| compound | case | theory | remark | result |
|---|---|---|---|---|
| NH3-assisted Si(NH2)2F-NHSiH3 + H2O reaction (aqueous Si–N cleavage, silicon nitride cluster model) | 3 additional explicit H₂O, etchant at 1 mol L⁻¹, associative reaction path | PBE0-D3(BJ)/SMD//B3LYP-D4 | this method missed its lab check | Gibbs free energy change from the separated reactants to the fourth intermediate (an adduct) at 25 °C 13.2 kJ mol⁻¹; ΔG of TS5 (Si–N cleavage) vs. separated reactants at 25 °C 26.4 kJ mol⁻¹; ΔG(separated reactants → product complex) at 25 °C -39.5 kJ mol⁻¹ |
| aqueous reaction Si(NH2)2F-NHSiH3 + HF2⁻ (Si–N scission, SiN_x cluster model) | 1 further explicit water, etchant at 1 mol/L, associative path | LC-ωPBE-D3(BJ)/SMD//B3LYP-D4 | this method missed its lab check; with so few waters the separated reactants lie too high, so the etchant seems too reactive | Gibbs free energy change from the separated reactants to the fourth intermediate (an adduct) at 25 °C 32.4 kJ mol⁻¹; free energy of the fifth transition state (hydrogen transfer) with respect to the isolated reactants at 25 °C 38.5 kJ mol⁻¹; relative free energy ΔG of the adduct IM5 at 25 °C (separated reactants taken as zero) 36.3 kJ mol⁻¹; ΔG(separated reactants → product complex) at 25 °C -28.8 kJ mol⁻¹ |
| hydrolytic cleavage of the germanium–oxygen bond of the GeO2 model compound Ge(OH)F2-OGe(OH)3 by H2O in an aqueous medium | associative mechanism, in pure water, 3 extra water molecules treated explicitly | PBE0-D3(BJ)/SMD//B3LYP-D4 | this method missed its lab check | Gibbs free energy change from the separated reactants to the fourth intermediate (an adduct) at 25 °C 11.3 kJ mol⁻¹; ΔG of TS5 (Ge–O cleavage) vs. separated reactants at 25 °C 12.1 kJ mol⁻¹; ΔG(separated reactants → product complex) at 25 °C -7.4 kJ mol⁻¹ |